Computed values

Calculations on rhombohedral PbZn6Te7 (space group R3m) with MACE-MPA-0 (machine-learned potential) yield a ΔE_f of -0.45 eV/atom.
Calculations on tetragonal lithium barium orthosilicate (space group I-42m) (+2% isotropic strain within the (100) plane) with hybrid DFT (HSE06) yield an absorption edge at α = 10 μm⁻¹ of 7.513 eV, a reflectivity R(λ = 589 nm) of 6.727 %, a RI at 589 nm of 1.700, a k (589 nm) of 0.000, a RI at 193 nm of 1.955 and a k (193 nm) of 0.006.
Calculations on cubic LiHfIrSi (space group F-43m) with MACE-MPA-0 (machine-learned potential) yield a G_H of 81.19 GPa, a polycrystalline Young's modulus (Hill) of 215.6 GPa, a stiffness matrix element C11 of 272.3 GPa, a stiffness matrix element C12 of 176.3 GPa, a stiffness matrix element C44 of 115.5 GPa and a ν (Hill average) of 0.328.
Calculations on V2W7 (space group P-3m1) with PET-OMat-S (machine-learned potential) yield a ΔE_f of -0.08 eV/atom.
With hybrid DFT (HSE06), we obtain for VPtPdCu (space group F-43m) a N(E) within ~0.2 eV of E_F of 0.607 states/eV per atom and a Fermi-surface average of v_F of 2.971 10⁵ m/s.
Calculations on Ca3GeO5 (space group P-43m) (-1% biaxial strain in the (001) plane) with hybrid DFT (HSE06) (remark: doubtful) yield a direction-averaged hole mass m_h (harmonic mean) of 1.990 m0.
With rigid-ion Morse (force field), we obtain for tetragonal GeSiO4 (space group I4_1md) an average volume per atom of 8.9 A^3/atom.
Calculations on triclinic C18H10Cl2O2S2 (space group P-1) (under 1 GPa) with HSE06+D3 yield a maximum distance from O to its first-shell neighbors of 1.224 angstrom and a ΔV/V of -7.158 %.
Calculations on trigonal LaScAl2O6 (space group P-3m1) (+1% [11-20] uniaxial strain) with DFT-PBEsol yield an optical transition energy (median) of 8.698 eV, a strain energy per atom of 0.414 meV/atom and a stress along the uniaxial loading direction (positive for tension) of 1.225 GPa.
Calculations on trigonal Ir2AgCuAl6 (space group P3m1) with DFT (LDA) (remark: doubtful: it includes the strain energy of another functional's geometry) yield a ΔE_f of -0.50 eV/atom.
With DFT (r2SCAN), we obtain for tetragonal CaCo2Sn2 (space group I4/mmm) a ΔE_f of -0.09 eV/atom.
Calculations on monoclinic HfSnPt2S8 (space group P2/m) with r2SCAN+D3(BJ) yield an electron effective mass m* of 0.52 m0.